First-principles data

PuTe3 (space group Cmcm) was studied in r²SCAN+rVV10, where its layer thickness between outermost atomic planes equals 9.13 Å, its bulk interlayer spacing equals 12.82 Å and its nearest atom-pair distance across the interlayer gap equals 4.30 Å. SnTe2Se (space group Cmcm) was studied in r²SCAN+rVV10, where its layer thickness between outermost atomic planes equals 11.12 Å, its bulk interlayer spacing equals 14.06 Å and its nearest atom-pair distance across the interlayer gap equals 3.78 Å. Within r²SCAN+rVV10, Cu2ZrSe3 (space group P21/m) is found to have a layer thickness between outermost atomic planes of 3.45 Å, a single-layer strain on separation from the parent crystal of -0.2 %, a bulk interlayer spacing of 6.21 Å and a nearest atom-pair distance across the interlayer gap of 3.68 Å. Within r²SCAN+U+rVV10, NiO2 (space group P-3m1) is found to have a layer thickness between outermost atomic planes of 1.89 Å, a single-layer strain on separation from the parent crystal of -0.2 %, a bulk interlayer spacing of 4.35 Å and a nearest atom-pair distance across the interlayer gap of 2.93 Å.